compound  space group  lab value  method  remark  result
intermetallic PtCu2Al  P-3m1  -  DFT (PBEsol)  -  bulk modulus K 174 GPa
intermetallic Pt2CuAg  P4/mmm  -  MACE-MPA-0 (machine-learned potential)  -  bulk modulus K 154 GPa
V  Im-3m  resistivity 20.1 μΩ cm (bcc, 300 K, recommended, pure, corrected for thermal expansion)  r2SCAN meta-GGA  doubtful  resistivity ρ at 300 K 32.8 μΩ·cm
indium gallium aluminum phosphide InGa2AlP4  I-42m  -  PET-OMAD-S (machine-learned potential)  -  C44 50.13 GPa; Poisson's ratio ν_H in the Hill approximation 0.284; Vickers hardness predicted by an empirical model 5.780 GPa; longitudinal sound speed in the polycrystalline material 5.683 km/s; v_t (polycrystal) 3.123 km/s; Debye temperature from elastic constants 373.1 K